Task: estimate the r2SCAN result for orthorhombic dimanganese boride (010) (space group Fddd, orthorhombic) (Mn termination above Mn2B2).
Answer: surface energy 2.6 J/m2

Task: estimate the r2SCAN+rVV10 result for a random substitutional alloy of Mo0.487W0.513S2 (space group R3m, rhombohedral).
Answer: formation energy -1.0 eV/atom

Task: estimate the r2SCAN result for the (20-1) surface of Ba2Cd(BO3)2 (space group C2/m) (ending in O over B, from the bulk band edges).
Answer: electron affinity 1.6 eV

Q: What does r2SCAN give for β-Na2ThF6 (10-11) (a half layer of F termination above F and NaF)?
A: The surface energy is 0.6 J/m2.

Task: estimate the r2SCAN+rVV10 result for an isolated Mg solute atom in In4As3Se (space group I-42m, tetragonal) (remark: it replaces In).
Answer: heat of solution at saturation -0.01 eV and change of volume -13.2 Å³ per solute atom

Q: What does r2SCAN give for the (10-11) surface of Zr5AlPb3 (space group P63/mcm) (ending in Pb over Zr)?
A: The work function is 3.9 eV.

Task: estimate the DD-RSH-CAM result for the point defect N_O in barium calcium tungstate (Ba2CaWO6) (space group I4/m, tetragonal) (site 4e at 0 0 0.27) (remark: further charges may be stable).
Answer: transition level above valence band (+3/+2) 1.64 eV, transition level below conduction band (+3/+2) 3.94 eV, transition level above valence band (+2/+1) 2.67 eV, transition level below conduction band (+2/+1) 2.91 eV, transition level above valence band (+1/-1) 2.83 eV and transition level below conduction band (+1/-1) 2.75 eV

Task: estimate the r2SCAN result for the Hf_Al-Hf_Al associate in theta-alumina.
Answer: transition level above valence band (+2/+1) 3.86 eV and transition level above valence band (+1/0) 4.38 eV

Q: What does r2SCAN+rVV10 with HSE06 band edges give for the point defect V_As in ScAsS3 (space group Pnma, orthorhombic) (in the growth that favours it most)?
A: The formation energy with Fermi level in mid gap is 1.18 eV.

Q: What does HSE06 give for the point defect V_Te in ordered CdTe0.875Se0.125 (space group F-43m, cubic) (site 4a at 0 0 0) (remark: further charges may be stable)?
A: The transition level above valence band (+2/0) is 0.99 eV and the transition level below conduction band (+2/0) is 0.41 eV.

Q: What does r2SCAN+rVV10 give for the (-121) surface of Tm2(C2O4)3·6H2O (space group P-1) (ending in TmC2O6H5 over CO3H)?
A: The work function is 3.7 eV.

Q: What does r2SCAN give for the V_P-H_i associate in gallium phosphide (GaP) (remark: v_P–H_i can rearrange into a lower defect)?
A: The transition level above valence band (+2/0) is 0.55 eV and the transition level above valence band (0/-1) is 1.29 eV.

Task: estimate the r2SCAN result for a random substitutional alloy of Cd0.75Mg0.25SiAs2 (space group I-42d, tetragonal).
Answer: volume 24 Å³/atom

Q: What does r2SCAN with HSE06 band edges give for the point defect Pb_Bi in delta-bismuth triborate?
A: The unpaired electrons (charge +1) is 0.00, the unpaired electrons (charge 0) is 1 and the unpaired electrons (charge -1) is 0.00.

Task: estimate the r2SCAN with HSE06 band edges result for the point defect Er_Sr in BaSr2O3 (space group Immm, orthorhombic) (remark: 4f levels left out).
Answer: transition level above valence band (+1/0) 3.92 eV and transition level below conduction band (+1/0) 0.01 eV

Q: What does PBE0 give for the Si_Hf-Zr_Hf associate in m-hafnium oxide (remark: some electrons of Si_Hf–Zr_Hf(-2) may be the host's own; some electrons of Si_Hf(-2) may be the host's own)?
A: The binding energy (positive if they attract) (Si_Hf(-2) + Zr_Hf(0) → Si_Hf–Zr_Hf(-2)) is 0.03 eV.

Q: What does r2SCAN give for the Ga_As-N_As associate in gallium arsenide (GaAs)?
A: The binding energy (positive if they attract) (Ga_As(+1) + N_As(0) → Ga_As–N_As(+1)) is 0.24 eV, the binding energy (positive if they attract) (Ga_As(0) + N_As(0) → Ga_As–N_As(0)) is 0.25 eV, the binding energy (positive if they attract) (Ga_As(-1) + N_As(0) → Ga_As–N_As(-1)) is 0.22 eV and the binding energy (positive if they attract) (Ga_As(-2) + N_As(0) → Ga_As–N_As(-2)) is 0.14 eV.

Task: estimate the r2SCAN with HSE06 band edges result for interstitial Ni in WO3 (space group P21/c) (in the growth that favours it most).
Answer: formation energy with Fermi level in mid gap -1.43 eV

Q: What does r2SCAN with HSE06 band edges give for interstitial O in Ba4PtTi2O10 (space group Cmce) (in the growth that favours it most) (remark: further charges may be stable)?
A: The formation energy with Fermi level in mid gap is 1.65 eV.

Q: What does r2SCAN+rVV10 with HSE06 band edges give for the point defect Sb_Ge in GST124 (GeSb2Te4) (space group R3m, rhombohedral) (in the growth that favours it most)?
A: The formation energy with Fermi level in mid gap is 0.30 eV.

Q: What does r2SCAN give for Ba3Hf2TiO9 (10-12) (space group P-3m1, trigonal) (a half layer of O termination above Ba3Hf2TiO3, from the bulk band edges)?
A: The electron affinity is 3.2 eV.

Task: estimate the HSE06 result for ordered Sn0.5Ge0.5Te (001) (space group Pnma, orthorhombic) (Ge termination above Te, from the bulk band edges).
Answer: ionization energy 4.7 eV

Q: What does r2SCAN with HSE06 band edges give for F on O's site in La2TiO5 (space group Pnma) (site 4c at 0.49 0.25 0.1, in the growth that favours it most) (remark: further charges may be stable)?
A: The formation energy with Fermi level at valence band top (charge +1) is -3.65 eV.

Q: What does r2SCAN give for a random substitutional alloy of (Ag0.625Cu0.375)2ZnSiS4 (space group Pc, monoclinic)?
A: The mean nearest neighbour distances (Ag–S) is 2.54 Å and the mean nearest neighbour distances (Cu–S) is 2.34 Å.